| crystal | theory | remark | result |
|---|---|---|---|
| ScSi/Si(111) contact, with interfacial Zr | r²SCAN with HSE06 band edges | this method failed its lab check | electron barrier 0.39 eV; hole barrier 0.73 eV |
| Nb3Pt on c-BN(110) | r²SCAN with HSE06 band edges | this method failed its lab check | electron barrier 2.96 eV; hole barrier 2.82 eV |
| monolayer PtSe2 on Ta2Se | r²SCAN+rVV10 with HSE06 band edges | this method failed a lab check: a barrier's change between two contacts, against spectra | electron barrier 0.407 eV; hole barrier 1.334 eV |
| YOF(0001)/Pt<sub>3</sub>Sn(111) interface | r²SCAN+rVV10 | this method failed a lab check: a work of adhesion's change between two substrates | work of separation 0.46 J/m²; work of adhesion (at most twice the metal's surface energy) 0.46 J/m²; contact angle 137 degrees |